Calculated properties

Within DFT (r2SCAN), the (101̄0) surface plane of Ta₂GaC MAX phase [P6₃/mmc] is found to have a WF of 4.0 eV.